1. YWO4 [I4_1/a, No. 88], P = 3 GPa: DFT-r2SCAN length of lattice vector a 5.195 Å, c-axis lattice parameter 10.85 Å, volumetric mass density 7.640 g/cc, nearest-neighbor distance averaged over all atoms 1.932 Å, minimum first-shell coordination distance d_min of W 1.861 Å, maximum first-shell W–neighbour separation r_max 1.861 Å
2. Ti2Cr [I4/mmm, No. 139], (001) plane strained biaxially by +3%: DFT-r2SCAN length of lattice vector a 3.164 Å, c-axis lattice parameter 9.289 Å, volumetric mass density 5.276 g/cc, nearest-neighbor distance averaged over all atoms 2.623 Å, minimum first-shell coordination distance d_min of Cr 2.623 Å, maximum first-shell Cr–neighbour separation r_max 2.623 Å